Computed values

1. MoRuSn4 (P4/nbm): r2SCAN E_form 0.06 eV per atom
2. AgAuTe (Pc): r2SCAN+rVV10 E_form -0.07 eV per atom
3. CoF3 (cobaltic fluoride) (C2/c, No. 15): r2SCAN crystallographic density D_x 4.01 g/cc, energy above the convex hull of competing phases -120 meV per atom, cohesive energy (E_coh) 4.00 eV per atom [expt.: CoF3 (R-3c): cohesive energy = 3.77 eV per atom (heats of formation); CoF3 (phase not stated): density = 3.88 g/cm³ (hexagonal crystals)]
4. Ga8Pt3Np3 (Immm, No. 71): r2SCAN E_form -0.68 eV per atom
5. NpSrS2 (R-3m, No. 166): r2SCAN net spin moment 0.00 μB per atom
6. BaAu2P4 (Fddd): r2SCAN net spin moment 0.00 μB per atom
7. PtNiHf2 (Amm2, No. 38): r2SCAN net spin moment 0.00 μB per atom
8. MnFeO2(OH)2 (Fdd2): PBE+U theoretical lowest direct bandgap 1.48 eV
9. MnCl2 (manganous chloride) (I-42d, No. 122): r2SCAN+U net spin moment 0.00 μB per atom
10. Ga4Mn6ScGe2 (P6/mmm, No. 191): r2SCAN max. atomic moment 3.26 μ_B, volume magnetization μ_0M 0.00 T, absolute spin polarisation at the Fermi level 0.0 %, energy of the lowest non-ferromagnetic order relative to the ferromagnetic state -62.1 meV per magnetic atom
11. WCl6 (tungsten(VI) chloride) (R3m, No. 160): r2SCAN+rVV10 E_form -0.94 eV per atom [expt.: WCl6 (R-3): formation enthalpy = -602.5 kJ/mol (298 K)]
12. NiSrTeO6 (P312, No. 149), element: Li: r2SCAN+U average Li binding energy at interstitial sites 3.56 eV per atom, mean lithium intercalation potential 3.56 V, volume expansion upon Li insertion 7.6 %, moles of Li atoms taken up per mole of host formula units 1, ΔE vs. competing phases (Li-filled host) 23 meV per atom
13. P4O8 (tetraphosphorus octaoxide) (C2/c, No. 15): r2SCAN+rVV10 atomic volume 13.2 Å3/atom
14. Th4CN3 (Pm-3m, No. 221): r2SCAN B_0 177 GPa
15. Sc4Ce3O12 (R3, No. 146): HSE06 theoretical band gap 3.88 eV
16. Zr2Br3Cl (Pm, No. 6): r2SCAN+rVV10 crystallographic density D_x 5.26 g/cc, energy above the convex hull of competing phases 5 meV per atom, cohesive energy (E_coh) 4.59 eV per atom
17. Be3SrO4 (P-62c, No. 190): r2SCAN crystallographic density D_x 3.65 g/cc, energy above the convex hull of competing phases -12 meV per atom, cohesive energy (E_coh) 6.06 eV per atom
18. Cr3Sc3S7 (R3, No. 146): r2SCAN atomic volume 18.4 Å3/atom
19. YThAsTe2 (R3m): r2SCAN+rVV10 E_form -1.49 eV per atom
20. VUBa2O6 (Fm-3m, No. 225): r2SCAN crystallographic density D_x 7.50 g/cc, energy above the convex hull of competing phases -51 meV per atom, cohesive energy (E_coh) 6.41 eV per atom
21. Re3Se4Br (P-1): r2SCAN+rVV10 crystallographic density D_x 8.50 g/cc, energy above the convex hull of competing phases -28 meV per atom, cohesive energy (E_coh) 5.03 eV per atom
22. TcO(SO4)·H2O (C2): r2SCAN E_form -1.34 eV per atom
23. PuBaCs2O6 (Fm-3m, No. 225): HSE06 theoretical band gap 2.41 eV
24. CuCl2 (copper dichloride) (I-42d, No. 122): r2SCAN crystallographic density D_x 3.00 g/cc, cohesive energy (E_coh) 2.83 eV per atom [expt.: CuCl2 (C2/m): density = 3386 kg/m³, or 3.386 g/cm³ (298 K), cohesive energy = 2.85 eV per atom (heats of formation)]